At the DFT (PBEsol) level, MgBe2ZnSe3S (Cm) shows a mean electronic relative permittivity of 5.917 and a long-wavelength refractive index (mean over directions) of 2.433.
According to DFT (PBEsol), hexagonal Sr<sub>3</sub>BPO<sub>3</sub> (P6<sub>3</sub>/mmc, no. 194) has a mean electronic relative permittivity of 4.877, a long-wavelength refractive index (mean over directions) of 2.208 and a birefringence (extraordinary less ordinary index) of -0.092.
At the DFT (PBEsol) level, orthorhombic Al<sub>2</sub>SiO<sub>5</sub> (Cmcm, no. 63) shows a mean electronic relative permittivity of 3.146 and a long-wavelength refractive index (mean over directions) of 1.774. In the lab, Al2SiO5 (sillimanite, Pnma) shows a refractive index of 1.65 (average).
According to r2SCAN meta-GGA, trigonal CsPbGaCl<sub>6</sub> (P312, no. 149) (constrained to the CsPbInCl<sub>6</sub> lattice) has a mean electronic relative permittivity of 2.676, a long-wavelength refractive index (mean over directions) of 1.636 and a birefringence (extraordinary less ordinary index) of -0.171.